## amorphous indium gallium zinc oxide with an atomic ratio of In:Ga:Zn = 2:1:1, In atom (neighbours O at 2.03, 2.17, 2.18, 2.18 and 2.20 Å; nearest metal Zn at 2.77 Å; 2.17 Å from the defect) at an O vacancy (charge +1; the missing O was bonded to 1 In, 1 Ga and 1 Zn; nearest metals Zn at 1.7 Å, Ga at 2.0 Å, In at 2.2 Å, Ga at 2.8 Å and Zn at 3.5 Å)
LAK on r2SCAN geometries results
remark: a learned potential made the glass; it may ionize in a larger cell; this form is never the stable one in HSE06
s-like net spin within the atom's PAW radius: 0.015 electrons
atomic p spin population (PAW sphere): 0.031 electrons
n$_d$↑ − n$_d$↓ in the atom's PAW sphere: 0.015 electrons

## amorphous indium gallium zinc oxide with an atomic ratio of In:Ga:Zn = 3:1:1, H atom (neighbours In at 1.79 Å (which has 4 O), In at 2.29 Å (3 O); nearest O at 2.71 and 2.71 Å) at an O vacancy holding one H (charge 0; as H on metal; the missing O was bonded to 4 In; nearest metals In at 2.1 Å, In at 2.1 Å, In at 2.6 Å, In at 2.6 Å and In at 2.9 Å)
LAK on r2SCAN geometries results
remark: a learned potential made the glass; it may ionize in a larger cell; this form is never the stable one in HSE06
s-like net spin within the atom's PAW radius: 0.006 electrons

## amorphous In-Ga mixed oxide with a molar In-to-Ga ratio of 1:1, O atom (neighbours Ga at 1.83 Å (which has 3 O), In at 2.15 Å (5 O), In at 2.20 Å (6 O); 2.89 Å from the defect) at an O vacancy (charge +1; the missing O was bonded to 3 Ga; nearest metals Ga at 1.9 Å, Ga at 2.2 Å, Ga at 2.2 Å, Ga at 3.3 Å and In at 3.3 Å)
DFT (r2SCAN) results
remark: a learned potential made the glass; it may ionize in a larger cell; this form is never the stable one in HSE06
s-like net spin within the atom's PAW radius: 0.006 electrons
atomic p spin population (PAW sphere): 0.037 electrons

## amorphous indium gallium zinc oxide with an atomic ratio of In:Ga:Zn = 1:3:2, O atom (neighbours Ga at 1.83 Å (which has 4 O), Ga at 1.88 Å (3 O), Ga at 1.90 Å (4 O); 3.08 Å from the defect) at an O vacancy holding one H (charge 0; as H on metal; the missing O was bonded to 3 Ga; nearest metals Ga at 1.9 Å, Ga at 1.9 Å, Ga at 2.0 Å, Ga at 3.3 Å and Ga at 3.3 Å)
DFT (r2SCAN) results
remark: a learned potential made the glass; it may ionize in a larger cell; this form is never the stable one in HSE06
s-like net spin within the atom's PAW radius: 0.009 electrons
atomic p spin population (PAW sphere): 0.038 electrons

## amorphous indium gallium zinc oxide with an atomic ratio of In:Ga:Zn = 1:4:1, Ga atom (neighbours O at 1.86, 1.89, 2.01 and 2.27 Å; nearest metal Zn at 3.00 Å; 1.81 Å from the defect) with the most spin in its sphere at an O vacancy holding one H (charge 0; as H on metal; the missing O was bonded to 2 Ga and 1 Zn; nearest metals Ga at 1.8 Å, Ga at 2.0 Å, Zn at 2.1 Å, Ga at 2.9 Å and Ga at 3.6 Å)
HSE06 on r2SCAN geometries results
remark: a learned potential made the glass; it may ionize in a larger cell; this form is never the stable one in HSE06
s-like net spin within the atom's PAW radius: 0.200 electrons
atomic p spin population (PAW sphere): 0.108 electrons
n$_d$↑ − n$_d$↓ in the atom's PAW sphere: 0.003 electrons

## amorphous In-Ga-Zn oxide (In:Ga:Zn = 1:2:1), Zn atom (neighbours O at 1.95, 1.98, 2.01 and 2.04 Å; nearest metal Ga at 3.01 Å; 3.17 Å from the defect) at interstitial H (charge 0; as H on metal; nearest metals Zn at 1.6 Å, Ga at 2.6 Å, Zn at 3.2 Å, Ga at 3.4 Å and In at 3.4 Å)
DFT (r2SCAN) results
remark: a learned potential made the glass; the structure isn't a minimum in HSE06; this form is never the stable one in HSE06
s-like net spin within the atom's PAW radius: -0.002 electrons
atomic p spin population (PAW sphere): -0.001 electrons
n$_d$↑ − n$_d$↓ in the atom's PAW sphere: 0.003 electrons

## amorphous indium gallium zinc oxide with an atomic ratio of In:Ga:Zn = 1:3:6, Zn atom (neighbours O at 1.94, 1.96 and 2.05 Å; nearest metal Zn at 2.81 Å; 1.9 Å from the defect) with the most spin in its sphere at an O vacancy holding one H (charge 0; as H on metal; the missing O was bonded to 1 In, 1 Ga and 2 Zn; nearest metals Zn at 1.7 Å, Zn at 1.9 Å, Ga at 2.2 Å, In at 2.3 Å and Zn at 2.8 Å)
HSE06 on r2SCAN geometries results
remark: a learned potential made the glass; it may ionize in a larger cell; this form is never the stable one in HSE06
s-like net spin within the atom's PAW radius: 0.082 electrons
atomic p spin population (PAW sphere): 0.054 electrons
n$_d$↑ − n$_d$↓ in the atom's PAW sphere: -0.001 electrons

## amorphous indium gallium zinc oxide with an atomic ratio of In:Ga:Zn = 1:1:4, O atom (neighbours Ga at 1.86 Å (which has 4 O), Zn at 2.06 Å (5 O), Zn at 2.07 Å (4 O), Zn at 2.08 Å (4 O); 2.87 Å from the defect) at an O vacancy (charge +1; the missing O was bonded to 3 Zn; nearest metals Zn at 1.9 Å, Zn at 1.9 Å, Zn at 2.5 Å, Zn at 3.0 Å and Zn at 3.0 Å)
DFT (r2SCAN) results
remark: a learned potential made the glass; it may ionize in a larger cell; this form is never the stable one in HSE06
s-like net spin within the atom's PAW radius: 0.005 electrons
atomic p spin population (PAW sphere): 0.032 electrons

## amorphous indium gallium zinc oxide with an atomic ratio of In:Ga:Zn = 5:1:6, O atom (neighbours Zn at 1.93 Å (which has 3 O), Zn at 2.00 Å (4 O), Zn at 2.01 Å (4 O), Zn at 2.01 Å (4 O); 2.21 Å from the defect) at an O vacancy (charge +1; the missing O was bonded to 1 In and 3 Zn; nearest metals In at 1.6 Å, Zn at 2.0 Å, Zn at 2.2 Å, Zn at 2.6 Å and Zn at 3.0 Å)
HSE06 on r2SCAN geometries results
remark: a learned potential made the glass; this form is never the stable one in HSE06
s-like net spin within the atom's PAW radius: 0.007 electrons
atomic p spin population (PAW sphere): 0.052 electrons

## amorphous In-Ga-Zn oxide (In:Ga:Zn = 3:2:1), Ga atom (neighbours O at 1.82, 1.82 and 1.87 Å; nearest metal In at 3.20 Å; 1.78 Å from the defect) with the most spin in its sphere at an O vacancy (charge +1; the missing O was bonded to 1 In and 2 Ga; nearest metals Ga at 1.8 Å, Ga at 2.1 Å, In at 2.6 Å, Ga at 3.3 Å and Zn at 3.6 Å)
LAK on r2SCAN geometries results
remark: a learned potential made the glass; it may ionize in a larger cell; this form is never the stable one in HSE06
s-like net spin within the atom's PAW radius: 0.087 electrons
atomic p spin population (PAW sphere): 0.091 electrons
n$_d$↑ − n$_d$↓ in the atom's PAW sphere: 0.004 electrons

## amorphous Ga2O3, O atom (neighbours Ga at 1.82 Å (which has 4 O), Ga at 1.91 Å (4 O), Ga at 2.05 Å (5 O); 1.87 Å from the defect) at an O vacancy (charge +1; the missing O was bonded to 3 Ga; nearest metals Ga at 1.7 Å, Ga at 2.0 Å, Ga at 2.3 Å, Ga at 3.3 Å and Ga at 3.3 Å)
HSE06 on r2SCAN geometries results
remark: a learned potential made the glass; this form is never the stable one in HSE06
s-like net spin within the atom's PAW radius: 0.007 electrons
atomic p spin population (PAW sphere): 0.053 electrons

## amorphous In-Ga mixed oxide with a molar In-to-Ga ratio of 2:1, In atom (neighbours O at 2.06, 2.08, 2.14, 2.25 and 2.38 Å; nearest metal In at 3.19 Å; 2.09 Å from the defect) at an O vacancy (charge +1; the missing O was bonded to 4 In; nearest metals In at 2.1 Å, In at 2.1 Å, In at 2.4 Å, In at 2.4 Å and Ga at 3.8 Å)
HSE06 on r2SCAN geometries results
remark: a learned potential made the glass; it may ionize in a larger cell
s-like net spin within the atom's PAW radius: 0.038 electrons
atomic p spin population (PAW sphere): 0.036 electrons
n$_d$↑ − n$_d$↓ in the atom's PAW sphere: 0.013 electrons